With HISS, we obtain for In4Te4SeS (P1, no. 1) a band gap calculated with HISS of 2.06 eV and a theoretical excess of the smallest direct bandgap over the fundamental bandgap at the HISS level of 0.00 eV.

Calculations on BaHgI2 (Fm-3m, no. 225) with HISS yield a band gap calculated with HISS of 2.98 eV and a theoretical excess of the smallest direct bandgap over the fundamental bandgap at the HISS level of 0.59 eV.